* isolated system of one neutral cesium atom and one neutral mercury atom, lowest electronic state found, classical scattering by the repulsive part of the potential, Hg striking Cs at rest, by laboratory energy: scalar-relativistic r²SCAN (remark: not checked against measurements) nuclear stopping cross section (at 251 eV) 738 eV Å², nuclear stopping cross section (at 753 eV) 1440 eV Å², nuclear stopping cross section (at 2509 eV) 2810 eV Å², nuclear stopping cross section (at 7528 eV) 4700 eV Å²
* isolated system of one neutral nitrogen atom and one neutral zinc atom, lowest electronic state found, classical scattering by the repulsive part of the potential, N striking Zn at rest, by laboratory energy: scalar-relativistic r²SCAN (remark: not checked against measurements) nuclear stopping cross section (at 121 eV) 75.4 eV Å², nuclear stopping cross section (at 364 eV) 126 eV Å², nuclear stopping cross section (at 1214 eV) 204 eV Å², nuclear stopping cross section (at 3643 eV) 265 eV Å²
* isolated system of one neutral sodium atom and one neutral tungsten atom, lowest electronic state found, classical scattering by the repulsive part of the potential, Na striking W at rest, by laboratory energy: scalar-relativistic r²SCAN (remark: not checked against measurements) nuclear stopping cross section (at 113 eV) 80.8 eV Å², nuclear stopping cross section (at 338 eV) 141 eV Å², nuclear stopping cross section (at 1125 eV) 242 eV Å², nuclear stopping cross section (at 3375 eV) 365 eV Å²